| compound | symmetry | case | method | remark | result |
|---|---|---|---|---|---|
| MnCo2Sn | Fm-3m | +2.25% shear strain between [110] and [001] | HSE06 | doubtful; without LO-TO splitting | maximum zone-center phonon frequency (no LO-TO splitting) 237 cm^-1 |
| SrMgF4 (strontium magnesium fluoride) | I41/a | - | PBEsol | - | electron effective mass m* 0.52 mₑ |
| Ta2NbWRu2 | Cmmm | +1.5% axial strain in the [001] direction | r2SCAN+SOC | - | near-Fermi-level density of states (DOS, window half-width ≈ 0.2 eV) 0.619 states/eV per atom |
| Mg2PbGeP2As2 | C2 | - | PET-MAD-S 1.6+D3(BJ) (machine-learned potential) | - | formation energy from the elements -0.28 eV per atom |
| La3ZrO | Pm-3m | - | r2SCAN | - | mean atomic volume 26.4 Å³/atom |
| BaAs3 | C2/m | +1.6% equibiaxial strain in (001) | HSE12s+SOC | doubtful | calculated band gap Eg 0.22 eV |
| La2Rh | R-3m | -0.8% equibiaxial strain in (0001) | r2SCAN | without LO-TO splitting | maximum zone-center phonon frequency (no LO-TO splitting) 129 cm^-1 |
| CoB2O4 | C2/c | - | SCAN | not the ground state | magnetization M 0.43 μB/atom |